{"compound": "Ca3Ni2O6", "space_group": "I4/mmm", "method": "r2SCAN+U", "second-order elastic constant C11 [GPa]": 219, "second-order elastic constant C12 [GPa]": 100, "second-order elastic constant C13 [GPa]": 82.5, "second-order elastic constant C33 [GPa]": 214, "second-order elastic constant C44 [GPa]": 52.9, "second-order elastic constant C66 [GPa]": 87.2}
{"compound": "Y3RhIr2Ga2Sn", "space_group": "Amm2", "method": "DFT (r2SCAN)", "second-order elastic constant C11 [GPa]": 151, "second-order elastic constant C12 [GPa]": 107, "second-order elastic constant C13 [GPa]": 114, "second-order elastic constant C22 [GPa]": 162, "second-order elastic constant C23 [GPa]": 99.6, "second-order elastic constant C33 [GPa]": 165}
{"compound": "2H-cuprous chromite", "method": "r2SCAN+U", "second-order elastic constant C11 [GPa]": 241, "second-order elastic constant C12 [GPa]": 82.2, "second-order elastic constant C13 [GPa]": 135, "second-order elastic constant C33 [GPa]": 495, "second-order elastic constant C44 [GPa]": 31.8}
{"compound": "Mn3(P2O7)2", "space_group": "P-1", "method": "r2SCAN+U", "second-order elastic constant C24 [GPa]": 26.6, "second-order elastic constant C25 [GPa]": 5.9, "second-order elastic constant C26 [GPa]": 22.8, "second-order elastic constant C34 [GPa]": 50.3, "second-order elastic constant C35 [GPa]": 0.0, "second-order elastic constant C36 [GPa]": 6.3}